DFT results

formula & space group & system & theory & remark & electronic density of states near the Fermi level (within about 0.2 eV) [states/eV per atom] \\
\hline
Si$_{4}$CGe$_{3}$ & P3m1, No. 156 & (11$\bar{2}$0)-oriented surface, 5.5 Å thin film & vdW-DF2 & doubtful & 0.192 \\